Simulation summary

At the PBEsol level, B2PAs in P-4m2 (at 16 GPa) shows a volume of 11.5 Å³/atom.